Calculated properties

We ran EV93 on orthorhombic HfCuIn intermetallic [Immm, No. 71] and found that its density of electronic states g(E) within roughly 0.2 eV on either side of the Fermi level is 0.714 states/eV per atom.
When monoclinic SrGeAs₂O₈ [C2/m, No. 12] is calculated with vdW-DF-cx, the average volume per atom is 13.2 Å3/atom.
When rhombohedral LaFBrI [R3m, No. 160] is calculated with rVV10, the ΔEf is -2.89 eV/atom.
When rhombohedral NiAuAg₂ intermetallic [R3m, No. 160] is calculated with HSEsol, the calculated band gap is 0.00 eV.
We ran PBEsol+SOC on tetragonal LaAuCdGe₂ (lanthanum gold cadmium germanide) [I4̄m2, No. 119] and found that its density of electronic states g(E) within roughly 0.2 eV on either side of the Fermi level is 0.497 states/eV per atom.
We ran HSE on rhombohedral thallium bismuth disulfide (TlBiS₂) [R3̄m, No. 166] (at 1 GPa) and found that its calculated smallest valence-to-conduction band gap at the same k-point is 0.825 eV. Experimentally, TlBiS2 (R-3m) at ambient pressure has a band gap of 0.4 eV.
When monoclinic HfTi₄S₁₀ (hafnium titanium sulfide) [C2/m, No. 12] ((001) biaxial strain, ε = +1.6%) is calculated with PBEsol0, the calculated band gap is 1.44 eV.
We ran GGA-PBEsol on trigonal dilithium hexafluorozirconate and found that its max. Γ phonon freq. (computed cell) is 570.9 cm⁻¹.
When cubic rhenium(VI) oxide [Pm3̄m, No. 221] (at 3 GPa) is calculated with HSE, the calculated band gap is 0.00 eV. Measurements on ReO3 (Pm-3m) at ambient pressure find a band gap of 0 eV (metallic, no gap).
We ran PBEsol+DMFT on tetragonal RhNi₂Mg₃ intermetallic [P4/mmm, No. 123] and found that its largest long-lived d-shell local moment in the paramagnetic state is 0.056 μB, its maximum equal-time d-shell moment is 0.963 μB and its quasiparticle mass enhancement 1/Z is 1.212.
When Au3BiS4 [I-42m] is calculated with HSE, the compression modulus is 70 GPa.
When tetragonal Cs₂CaCdSb₂ (cesium calcium cadmium antimonide) [P4̄m2, No. 115] is calculated with GGA-PBEsol, the θD from elastic constants is 147.5 K.